Within r²SCAN, TaMoW2 (Fm-3m, No. 225) (remark: doubtful) is found to have a mean Fermi velocity of 8.277 10⁵ m/s.
CaYIr2 (P4/mmm, No. 123) was studied in r2SCAN+rVV10 (remark: doubtful), where its mean Fermi velocity equals 7.166 10⁵ m/s.
Within AM05, BaCaAu2 (P4/mmm, No. 123) (remark: doubtful) is found to have a mean Fermi velocity of 4.822 10⁵ m/s.
Within BEEF-vdW, RuPt3 (Pmmm, No. 47) (remark: doubtful) is found to have a mean Fermi velocity of 3.070 10⁵ m/s.